Rb2CuPdF6 in I4/mmm by r²SCAN → net magnetization 0.00 Bohr magnetons per atom
C11H17CdCl2N3 in P-1 by r2SCAN+rVV10 → average N Bader charge -1.24 e, average H Bader charge 0.06 e, average Cd Bader charge 1.19 e, average C Bader charge 0.27 e, average Cl Bader charge -0.71 e
Rb2NaNpF6 in P-1 by r2SCAN shifted to the HSE06 gap → n (λ = 589 nm, E at 5° to a) 1.49, refractive index at 589 nm for light polarized at 27° to b 1.49, refractive index (589 nm, 44° from c) 1.53
Ca2Ni3PtP4 in P-4m2 by r²SCAN → average Ca Bader charge 1.40 e, average Ni Bader charge 0.00 e, average Pt Bader charge -0.64 e, average P Bader charge -0.54 e
YAg2AsSe4 in P2/m by r²SCAN → bulk modulus under hydrostatic loading 64.4 GPa
YIrSn in P-62m by r²SCAN → imaginary part of the dielectric constant due to interband transitions at 0.5 eV 60, imaginary part of the dielectric constant due to interband transitions at 0.75 eV 22, imaginary part of the dielectric constant due to interband transitions at 1 eV 16, imaginary part of the dielectric constant due to interband transitions at 1.25 eV 16, imaginary part of the dielectric constant due to interband transitions at 1.5 eV 16, imaginary part of the dielectric constant due to interband transitions at 2 eV 13
Nb6HI11 in Pccn by r2SCAN+rVV10 → E_hull 0.0 meV per atom, cohesive energy E_c 3.89 eV atom⁻¹, mass per unit volume 5.42 g/cm^3, ΔH_f (incl. SOC) -0.596 eV atom⁻¹
BaCu5AuP2 in P4/mmm by r²SCAN → C11 153 GPa, C12 13.2 GPa, C13 69.2 GPa, C33 108 GPa, C44 37.0 GPa, C66 9.5 GPa
KCa7Si3O12F3 in P31c by r²SCAN → B/G 1.73, v_l 7.11 km s⁻¹, shear wave velocity 4.06 km s⁻¹, average acoustic velocity 4.51 km s⁻¹, Debye temperature (Θ_D) 574 K, lower limit of lattice thermal conductivity 1.5 W/mK
ordered PtTe1.5Se0.5 in C2/m by HSE06 → calculated VBM–CBM gap 0.00 eV
SrCoWO6 in C2 by r2SCAN+U → E_hull 130 meV per atom, mass per unit volume 5.98 g/cm^3
Ti4Rh3 in R-3 by r²SCAN → resistivity × MFP, worst axis 17.9 ×10⁻¹⁶ Ω m²
V3BO6 in Pnma by r2SCAN+U → E_hull 0.0 meV per atom, mass per unit volume 4.46 g/cm^3
YHf2Sn in Cmcm by r²SCAN → cell volume per atom 25.2 Å³/atom
YScS in P3m1 by r²SCAN → CIELAB lightness L* 70, CIELAB a* -1, b* (CIELAB color) 2, CIELAB chroma C* 2
CsMgAsO4 in R-3 by r²SCAN → Bader volume averaged over Cs sites 35.2 Å^3, Bader volume averaged over Mg sites 4.7 Å^3, Bader volume averaged over As sites 7.6 Å^3, Bader volume averaged over O sites 15.8 Å^3